| formula | symmetry | case | theory | remark | anisotropic ¹⁰⁷Ag hyperfine constant b (A∥ = a + 2b) [MHz] |
|---|---|---|---|---|---|
| β-Ga2O3 | C2/m | point defect Ag_Ga, charge +1, spin 1/2, on the Ga site with 6 O at a mean 2.00 Å, about C1 symmetry, nucleus: Ag with 6 O at 1.98 to 2.22 Å, part of the defect, 2.15 Å from the atom with the most spin | DD-PBE0 on HSE06 geometries | transition-metal guests' couplings missed their lab check; the orbital term is left out, and may be large | -22.7 |
| β-Si3N4 | P6_3/m | point defect Ag_i, charge 0, spin 1/2, about C3h symmetry, nucleus: Ag with 9 N at 2.53 to 2.86 Å and 3 Si at 2.71 Å, part of the defect and with the most spin | PBEsol on HSE06 geometries | transition-metal guests' couplings missed their lab check; the orbital term is left out, and may be large | -0.74 |
| alpha-Al2O3 | R-3c | point defect Ag_Al, charge 0, spin 1, about C3 symmetry, nucleus: Ag with 6 O at 2.04 to 2.13 Å, part of the defect and with the most spin | PBEsol on HSE06 geometries | transition-metal guests' couplings missed their lab check; the orbital term is left out, and may be large | 1.39 |